r2SCAN+rVV10 predicts that In2CrTe4 (P-3m1) has a shear elastic modulus of 10.3 GPa, an E-modulus of 27.6 GPa and a universal elastic anisotropy index of 2.4.
r2SCAN gives Sc4FeAg3 (P4/mmm) a shear elastic modulus of 27.2 GPa, an E-modulus of 73.6 GPa and a universal elastic anisotropy index of 0.53.
r2SCAN predicts that Ca2In9Ga (P4/mmm) has a shear elastic modulus of 9.0 GPa, an E-modulus of 25.3 GPa, a Poisson's ratio (μ) of 0.40 and a universal elastic anisotropy index of 1.7.
r2SCAN gives V5Cr3 (P4/mmm) a shear elastic modulus of 62.5 GPa, an E-modulus of 167 GPa and a universal elastic anisotropy index of 1.3.
r2SCAN gives Sr2Au3Ga4Al (P-4m2) a shear elastic modulus of 23.4 GPa, an E-modulus of 63.6 GPa and a universal elastic anisotropy index of 0.57.
r2SCAN predicts that NiRh2IrAl4 (R-3m) has a shear elastic modulus of 94.1 GPa and a universal elastic anisotropy index of 0.69.
r2SCAN predicts that La2NiPt4Ga3 (P-4m2) has a shear elastic modulus of 36.4 GPa, an E-modulus of 100 GPa and a universal elastic anisotropy index of 0.11.
r2SCAN gives La2Zn4Ga3Ge (P-4m2) a shear elastic modulus of 34.2 GPa, an E-modulus of 89.6 GPa and a universal elastic anisotropy index of 0.31.
r2SCAN predicts that Cr2Co21B6 (Fm-3m) has a shear elastic modulus of 84.8 GPa and an E-modulus of 225 GPa.
r2SCAN predicts that Ni2IrInB (P4/mmm) has a shear elastic modulus of 67.1 GPa and a universal elastic anisotropy index of 1.9.
r2SCAN predicts that Sc2CoNi3 (R-3m) has a shear elastic modulus of 54.1 GPa, an E-modulus of 144 GPa and a universal elastic anisotropy index of 0.69.
r2SCAN gives La2PdGa3 (Fmmm) a shear elastic modulus of 17.3 GPa, an E-modulus of 48.0 GPa and a universal elastic anisotropy index of 4.4.